Si-I, calcium interstitial defect, charge +1, spin 1/2, about C3v symmetry, nucleus: Si with 4 Si at 2.31 to 2.51 Å and 1 Ca at 2.55 Å, 2.55 Å from the atom with the most spin by DD-PBE0 on HSE06 geometries (remark: probably depends on the cell's size; the isotropic part lacks core polarization) → isotropic hyperfine constant a(²⁹Si) -109 MHz, A_dip(²⁹Si) (A∥ = A_iso + 2A_dip) -1.99 MHz
β-Si3N4, silicon–nitrogen divacancy, charge +1, spin 1, on the N site with 3 Si at a mean 1.73 Å, about C1 symmetry, nucleus: Si with 4 N at 1.71 to 1.74 Å, 3.25 Å from the atom with the most spin, mean of 2 alike by DD-PBE0 on HSE06 geometries (remark: the isotropic part lacks core polarization) → isotropic hyperfine constant a(²⁹Si) 15.1 MHz, A_dip(²⁹Si) (A∥ = A_iso + 2A_dip) -0.66 MHz
quartz (SiO2) (#154), pair made of an oxygen interstitial and a hydrogen interstitial defect, charge 0, spin 1/2, about C1 symmetry, nucleus: Si with 4 O at 1.60 to 1.64 Å, 2.68 Å from the atom with the most spin by HSE (remark: the isotropic part lacks core polarization) → isotropic hyperfine constant a(²⁹Si) 5.93 MHz, A_dip(²⁹Si) (A∥ = A_iso + 2A_dip) -0.77 MHz
4H-SiC (P63mc), P on C's site next to a vacancy of C, 4H polytype, charge 0, spin 1/2, on the hexagonal site of C and the quasi-cubic site of C, about Cs symmetry, nucleus: Si with 3 C at 1.90 to 1.92 Å, with the most spin, mean of 2 alike by HSE (remark: this charge is never the stable one; the isotropic part lacks core polarization) → isotropic hyperfine constant a(²⁹Si) -269 MHz, A_dip(²⁹Si) (A∥ = A_iso + 2A_dip) -28.4 MHz